ScMg3Pt4 in Pmma, no. 51 by DFT-r2SCAN => bulk modulus 138 GPa
Lu6Te2S (10-4) surface in P21/c, no. 14 by DFT-r2SCAN => E_vac − EF 3.3 eV